First-principles data

At the HSE06 level, a carbon–silicon defect pair (C$_{Si}$–Si$_{C}$) in 4H-silicon carbide (No. 186) (4H polytype, charge +1, spin 1/2, on the hexagonal site of C and the quasi-cubic site of Si, about Cs symmetry, nucleus: C with 3 C at 1.64 to 1.65 Å and 1 Si at 1.84 Å, part of the defect, 1.84 Å from the atom with the most spin) shows a smallest-magnitude principal component of the carbon-13 HFC tensor of -3.81 MHz, a ¹³C hyperfine tensor eigenvalue with the second-largest absolute value of -5.89 MHz, a ¹³C hyperfine principal value A$_{zz}$ (largest in magnitude) of -6.31 MHz and a core spin-polarisation contribution to the ¹³C Fermi contact term of 0.38 MHz.
According to r2SCAN on HSE06 geometries, chromium replacing hafnium (Cr$_{Hf}$) in HZO (HfZrO$_{4}$) (No. 7) (polar orthorhombic phase, Hf and Zr in alternate (001) planes, charge -1, spin 3/2, about C1 symmetry, nucleus: O with 1 Cr at 2.00 Å, 1 Hf at 2.03 Å and 1 Zr at 2.15 Å, 2.0 Å from the atom with the most spin) (remark: in a test radical the isotropic part was over 25% off the all-electron value) has an isotropic hyperfine parameter a for ¹⁷O of 1.09 MHz and a ¹⁷O anisotropic HFCC A$_{aniso}$ (A∥ = A$_{iso}$ + 2A_aniso) of 1.26 MHz.
At the r2SCAN+rVV10//rev-vdW-DF2 level, O-precovered Rh(211) (5.6 O per nm²) with adsorbed CCHCHC (slab area 1.07 × 10⁻¹⁴ cm² per cell) (remark: the same calculation in rev-vdW-DF2 missed its lab check on clean surfaces; the layer rearranges into a higher form than its reference, and a lower one may exist; the search may have missed a lower arrangement of the layer; the slab's lower magnetic state isn't used) shows a formation energy ΔE$_{f}$ with respect to gaseous CH$_{4}$ and H$_{2}$ of 4.85 eV and a change in E$_{ads}$ with respect to the pristine surface (positive = less strongly bound) of 0.84 eV.
According to r2SCAN+rVV10, CF$_{2}$ on (2×2)-reconstructed GaAs(100) terminated in As–S bonded pairs (coverage 0.78 per nm², reacted: its C on 1 As and 1 S, inserted into a surface bond, and in the surface 1 As-S bond opened) (remark: not checked against measurements; other products may be lower) has a reactive adsorption energy from the gas (negative if exothermic) of -2.11 eV.
At the HSE06 level, palladium replacing silicon (Pd$_{Si}$) in beta-silicon nitride (charge -2, spin 1, about Cs symmetry, nucleus: N with 2 Si at 1.66 Å and 1 Pd at 2.05 Å, 2.05 Å from the atom with the most spin) shows an isotropic ¹⁴N hfcc of 22.1 MHz, a nitrogen-14 anisotropic hyperfine parameter (A∥ − a)/2 of 3.07 MHz, a ¹⁴N quadrupole coupling constant e²qQ/h of -2.00 MHz, a quadrupole asymmetry parameter of 0.15, a site spin magnetisation (Voronoi-cell integration) of 0.164 electrons and a N$_{s}$↑ − N$_{s}$↓ in the atom's PAW sphere of 0.016 electrons.
According to r²SCAN, a Ga atom (bonded to 5 O; 2.48 Å from the defect) at interstitial H (charge +1; as a hydroxyl; nearest metals Ga at 2.5 Å, Ga at 2.6 Å, In at 2.8 Å, Ga at 2.8 Å and Ga at 2.8 Å) in a-InGaO (In:Ga = 1:5) (remark: not checked against measurements; a learned potential made the glass; includes a lasting rearrangement of the glass; without the cell's charged background, about 0.2 eV higher per unit of positive charge; with the core hole its sign may differ) has an initial-state contribution to the Ga 1s binding energy shift from the average over Ga atoms in the defect-free film of 0.31 eV and an initial-state Ga 1s core-level shift (CLS) from the same atom's binding energy in the pristine structure of 0.10 eV.
At the transition-state theory with Eckart tunneling on r2SCAN-D4//ωB97X-D3(BJ) level, the gas-phase ligand exchange Cu(P(CH3)3)(acac) + AlCl3 → Cu(P(CH3)3)Cl + Al(acac)Cl2 (acac: acetylacetonate) (remark: not checked against measurements; in ωB97M-V at 300 °C it's limited by collisions, so only an upper bound; a lower saddle may exist; overstated, as the saddle lies below the reactants) shows a log₁₀[k$_{∞}$(100 °C)/(cm³ molec⁻¹ s⁻¹)] of -9.6, a log₁₀[k$_{∞}$(200 °C)/(cm³ molec⁻¹ s⁻¹)] of -9.6, a log₁₀[k$_{∞}$(300 °C)/(cm³ molec⁻¹ s⁻¹)] of -9.5 and a log₁₀[k$_{∞}$(400 °C)/(cm³ molec⁻¹ s⁻¹)] of -9.5.
At the r²SCAN level, an In atom (with a share of the trapped electrons; neighbours O at 2.17, 2.20, 2.25 and 2.27 Å; nearest metal In at 2.98 Å; 1.91 Å from the defect) at an O vacancy holding one H (charge -1; as H on metal; the missing O was bonded to 4 In; nearest metals In at 1.7 Å, In at 1.9 Å, In at 2.6 Å, In at 2.6 Å and In at 4.0 Å) in a-InGaZnO (In:Ga:Zn = 10:1:1) (remark: not checked against measurements; a learned potential made the glass; it may ionize in a larger cell; metals trap two of the electrons, and in HSE06 such forms are almost never as stable as charge +1; without the cell's charged background, about 0.2 eV higher per unit of positive charge; with the core hole its sign may differ) shows an initial-state contribution to the In 1s binding energy shift from the average over In atoms in the defect-free film of 0.42 eV and an initial-state In 1s core-level shift (CLS) from the same atom's binding energy in the pristine structure of 0.23 eV.